Computed values

| Compound | Space group | Case | Functional | Surface energy [J/m²] |
|---|---|---|---|---|
| Ba2ZnBi2 | Ibam | (130) surface, ending in Ba over Bi and BaBi | r2SCAN+rVV10 | 0.54 |
| SmSbTe | P4/nmm | (100)-oriented surface, terminated by SmSbTe over SmSbTe | r2SCAN+rVV10 | 0.97 |
| YP3O9 | P21/m | (001)-oriented surface, terminated by YO over O and P | r2SCAN meta-GGA | 0.82 |
| TeSO5 | P-1 | (001) surface, ending in O (out of SO) over O, O, S (out of SO) and O | r2SCAN+rVV10 | 0.57 |
| C6H5K2NaO7 | P-1 | (010)-oriented surface, terminated by K over 2 O | r2SCAN+rVV10 | 0.37 |
| Ba(OH)Br | Pnma | (101) surface, ending in Br over H | r2SCAN meta-GGA | 0.24 |
| C12H12CdI2N6 | P-1 | (010)-oriented surface, terminated by H over C and NH2 | r2SCAN+rVV10 | 0.13 |
| NbSe3 | P21/m | (10-1)-oriented surface, terminated by Se over 2 Se | r2SCAN+rVV10 | 0.20 |
| Ba2MgGe2O7 | P-421m | (101) surface, ending in O (out of GeO) over Ba, 2 O, Ge (out of GeO) and MgO | r2SCAN meta-GGA | 0.88 |
| SrSiO3 | P-1 | (100) surface, ending in O over O and Sr | r2SCAN meta-GGA | 0.78 |
| GaMo4Te4Se4 | F-43m | (100) surface, ending in Te2Se2 over 2 Mo | r2SCAN meta-GGA | 0.32 |
| L12 Ni3Pd | - | (110)-oriented surface, terminated by half a layer of Ni over NiPd | r2SCAN meta-GGA | 2.11 |